Compound, Space group, Theory, "Electrons per atom (filled shells, Ba 5p)", "Band centre from the valence band top (filled shells, Ba 5p) [eV]", "Electrons per atom (filled shells, Zn 3d)", "Band centre from the valence band top (filled shells, Zn 3d) [eV]", "Electrons per atom (filled shells, Ir 5d)", "Band centre from the valence band top (filled shells, Ir 5d) [eV]"
monoclinic Ba3ZnIrO6, "C2/c, No. 15", DFT (r2SCAN), 5.8, -12.39, 9.9, -6.36, 6.7, -3.57